Computed values

lattice diffusion of Mn in fcc Cu was studied in RPBE (remark: the same calculation in r2SCAN missed its lab check), where its migration energy of the Mn–vacancy pair on Cu sites equals 0.65 eV.